DFT (PBEsol) gives Fr2PdSb [Amm2] a DOS within ~0.4 eV of EF of 0.671 states/eV per atom.

hybrid DFT (HSE06) gives the Ba_In[0] defect (4-fold site) in BaAuIn3 [I4mm] (25-atom cell, μi = μi(pure element)) (remark: doubtful: it includes the strain energy of another functional's geometry) a ΔEf of 0.66 eV.

N12 predicts that a (100)-oriented film of PdNi4 (thickness ≈ 7 Å, indexed as {211} in the underlying cubic cell, Pt substituted for the outermost Ni) has a magnetization M of 0.47 μ_B/atom.

v2-sregTM predicts that NiCu3 [C2/m] (remark: doubtful: the average over energy may be far from the value at the Fermi level itself, and can even change the other way) has a DOS within ~0.4 eV of EF of 0.500 states/eV per atom.

hybrid DFT (HSE06) predicts that a neutral Cu interstitial in Ba3In2O5Se [P4/mmm] (33-atom cell, from the pure elements) (remark: doubtful: it includes the strain energy of another functional's geometry) has a ΔEf of 2.48 eV.

DFT (r2SCAN) gives the V_Pd[0] defect in Mg2PdZn5 [I4/mmm] (supercell size: 32 atoms) a mean radial shift ⟨Δr⟩ of the defect's first neighbours (negative if inward) of 0.000 Å and a max. displacement of host atoms of 0.099 Å.

DFT (PBEsol) gives HfWO4 [C2/m] a mean atomic volume of 13.3 Å^3/atom.

rev-vdW-DF2 predicts that Ti3V2C5 [C2/m] has a DOS within ~0.4 eV of EF of 0.356 states/eV per atom.

DFT (r2SCAN) gives the V_Pt[0] defect (8-fold site) in Ca2ZrPt3Ge4 [P-4m2] (30-atom cell, μi = μi(pure element)) a ΔEf of 2.72 eV.

r²SCAN+rVV10 gives the Co_Fe defect in WFe2Ni [P4/mmm] (sublattice concentration 1/16) (remark: doubtful: it includes the strain energy of another functional's geometry) an energy of substitution of -0.12 eV.

DFT (PBEsol) predicts that Y2HfC3 [C2/m] has a mean atomic volume of 14.5 Å^3/atom.

DFT (r2SCAN) predicts that BaZn2Bi2 (10-11) [P-3m1] (3.6 Å thick) has an E_surf of 0.33 J/m^2.